Relaxed structures from a DFT study of the reaction O-Ta(NtBu)(NEtMe)2* + H2O → O-Ta(NtBu)(NEtMe)(OH)* + HNEtMe (co-reactant's ligand exchange; following O-H* + Ta(NtBu)(NEtMe)3 → O-Ta(NtBu)(NEtMe)2* + HNEtMe; the grafted Ta is bonded to one O of the surface) on α-cristobalite SiO2(101) with 4.9 single silanols per nm²

They can include metastable forms, forms that only their symmetry keeps from distorting, and reference structures, such as a clean host or a free molecule. Many lattices were held, and may come from another functional. Learned potentials proposed many of the starting structures, and made any amorphous part.

A slab (7 C, 33 H, 2 N, 65 O, 32 Si and 1 Ta atoms), relaxed in r2SCAN+rVV10 with the first 40 atoms held:
140
Lattice="12.8567 0 0 -2.0524 12.6918 0 0 0 27.5" pbc="T T F"
H 7.08 2.814 6
H 3.353 5.987 6
H -0.375 9.16 6
H 8.755 12.333 6
H 1.73 0.184 6.474
H 10.859 3.357 6.474
H 7.132 6.53 6.474
H 3.405 9.703 6.474
O 5.86 1.102 7.332
O 2.133 4.275 7.332
O 11.262 7.448 7.332
O 7.535 10.621 7.332
Si 6.589 2.542 7.355
Si 2.862 5.715 7.355
Si -0.866 8.888 7.355
Si 8.264 12.061 7.355
Si 2.254 0.294 7.843
O 9.266 0.518 7.774
Si 11.383 3.467 7.843
O 5.539 3.691 7.774
Si 7.656 6.64 7.843
O 1.812 6.864 7.774
Si 3.929 9.813 7.843
O 10.942 10.037 7.774
O 0 2.816 7.898
O 9.129 5.989 7.898
O 5.402 9.162 7.898
O 1.675 12.335 7.898
Si 5.232 0.017 8.345
O 2.383 1.84 8.29
Si 1.505 3.19 8.345
O 11.512 5.013 8.29
Si 10.634 6.363 8.345
O 7.785 8.186 8.29
Si 6.907 9.536 8.345
O 4.058 11.358 8.29
O 7.806 2.577 8.414
O 4.078 5.75 8.414
O 0.351 8.923 8.414
O 9.48 12.096 8.414
Si 9.102 1.721 8.848
Si 5.381 4.894 8.845
Si 1.649 8.063 8.847
O 10.412 2.668 8.868
O 6.682 5.851 8.864
O 2.952 9.019 8.868
Si 10.777 11.239 8.85
O -0.774 12.191 8.87
O 5.232 0.659 9.83
O 1.552 3.783 9.849
O 10.704 6.994 9.828
O 6.929 10.166 9.834
O 8.867 1.163 10.344
O 5.204 4.3 10.329
O 1.44 7.446 10.325
O 10.547 10.672 10.346
O 9.342 5.21 11.18
Si 4.643 0.386 11.31
O 0.198 2.064 11.314
Si 0.965 3.495 11.32
Si 10.068 6.655 11.265
O 5.54 8.476 11.272
Si 6.323 9.89 11.306
O 1.823 11.646 11.26
O 9.005 7.806 11.638
O 3.62 1.556 11.748
O -0.1 4.666 11.673
O 5.322 11.079 11.721
Si 9.442 1.288 11.848
Si 5.754 4.501 11.838
Si 2.008 7.623 11.829
O 10.914 0.623 11.905
O -0.27 10.144 11.943
Si 11.101 10.767 11.861
O 7.226 3.85 12.003
O 3.471 6.97 11.979
O 5.901 6.064 12.218
O 2.121 9.184 12.213
Si 12.418 0.991 12.343
O 9.614 2.837 12.313
Si 8.758 4.211 12.32
Si 4.988 7.394 12.348
Si 1.26 10.546 12.301
O 5.846 0.39 12.382
O 2.113 3.535 12.45
O 11.226 6.652 12.4
O 7.525 9.852 12.392
O -1.646 12.306 12.372
O 4.73 3.751 12.812
Si -0.28 5.844 12.765
O 0.987 6.842 12.823
Si 8.817 8.957 12.764
O 10.113 9.926 12.824
Si 5.099 12.243 12.832
O 8.454 0.514 12.853
Si 3.476 2.737 12.869
O 8.89 4.962 13.769
O 1.387 11.131 13.794
O 12.496 1.564 13.876
O 4.999 7.989 13.852
H 12.266 2.486 14.038
H 9.732 4.863 14.229
O -0.529 5.166 14.235
H 8.591 7.283 14.208
O 8.557 8.249 14.207
H 5.814 8.348 14.217
O 4.9 11.65 14.321
O 3.44 2.23 14.381
H -0.221 8.682 14.492
H 3.998 11.555 14.649
H 2.719 1.709 14.799
H 0.18 5.249 14.879
H 0.857 0.75 15.009
H 10.994 8.546 15.118
C -0.833 8.802 15.39
O 1.68 0.592 15.508
Ta 0.562 11.576 15.47
N -0.743 10.161 15.891
H -0.484 8.078 16.143
H 9.656 11.377 16.086
H 9.429 9.643 16.336
H 4.305 10.57 16.738
N 1.865 11.718 16.677
C 9.828 10.554 16.786
H 6.213 0.397 16.876
C -1.542 10.423 17.089
H 3.147 9.563 17.627
H -1.183 11.357 17.551
C 3.717 10.496 17.656
H 9.266 10.756 17.701
C 5.634 0.305 17.798
H -1.359 9.632 17.832
C 2.772 11.695 17.793
H 4.965 1.167 17.867
H 4.411 10.455 18.501
H 6.324 0.327 18.647
H 1.384 10.647 19.087
C 1.966 11.573 19.091
H 1.277 12.416 19.189
H 2.629 11.563 19.962
